Simulation summary

## clean W(110), MoCl5 adsorbed on a full inhibitor layer of FC6H4NH2 (bound by FC6H4NH2 → C6H5NF* + ½ H2; 2.7 per nm²), less one molecule per cell,, 1.48 nm² of surface per supercell
transition-state theory on optB88-vdW//r²SCAN+rVV10 results
remark: not checked against measurements; with estimated vibrations
activation energy for molecular desorption from the Arrhenius equation at 400 °C: 4.31 eV
log10 of the rate coefficient for molecular desorption in s⁻¹ at 250 °C: -22.9
log10 of the rate coefficient for molecular desorption in s⁻¹ at 400 °C: -13.6
log10 of the rate coefficient for molecular desorption in s⁻¹ at 550 °C: -7.8

## (2×2)-O/Ru(0001) with 1/4 ML of O at hcp sites, MoCl5 adsorbed on a full inhibitor layer of aniline (bound by aniline → C6H6N* + ½ H2; 4.0 per nm²), less one molecule per cell,, 1.76 nm² of surface per supercell
transition-state theory on rev-vdW-DF2//r²SCAN+rVV10 results
remark: not checked against measurements; with estimated vibrations
activation energy for molecular desorption from the Arrhenius equation at 400 °C: 2.79 eV
log10 of the rate coefficient for molecular desorption in s⁻¹ at 250 °C: -8.2
log10 of the rate coefficient for molecular desorption in s⁻¹ at 400 °C: -2.2
log10 of the rate coefficient for molecular desorption in s⁻¹ at 550 °C: 1.6

## hydroxylated monoclinic HfO2(-111), with 2.3 terminal OH and 2.3 bridging OH per nm², MoCl5 adsorbed, 1.31 nm² cell
transition-state theory on HSE06-D3(BJ)//r²SCAN+rVV10 results
remark: not checked against measurements; includes a rearrangement of the surface
activation energy for molecular desorption from the Arrhenius equation at 250 °C: 3.44 eV
log10 of the rate coefficient for molecular desorption in s⁻¹ at 150 °C: -23.6
log10 of the rate coefficient for molecular desorption in s⁻¹ at 250 °C: -15.7
log10 of the rate coefficient for molecular desorption in s⁻¹ at 350 °C: -10.4
log10 of the rate coefficient for molecular desorption in s⁻¹ at 450 °C: -6.6

## amorphous SiO2 with 4.1 OH per nm², dicarbonyl(methylcyclopentadienyl)(nitrosyl)molybdenum adsorbed on a full inhibitor layer of acetic acid (bound by AcOH + OH* → C2H3O2* + H2O; 3.4 per nm²), less one molecule per cell,, 1.45 nm² cell
transition-state theory on r²SCAN+rVV10 results
remark: not checked against measurements; one patch of a glass that a learned potential made; the slab has a lower form; with estimated vibrations
activation energy for molecular desorption from the Arrhenius equation at 250 °C: 0.66 eV
log10 of the frequency factor for molecular desorption in s⁻¹ at 250 °C: 17.9
log10 of the rate coefficient for molecular desorption in s⁻¹ at 150 °C: 10.0
log10 of the rate coefficient for molecular desorption in s⁻¹ at 250 °C: 11.5
log10 of the rate coefficient for molecular desorption in s⁻¹ at 350 °C: 12.5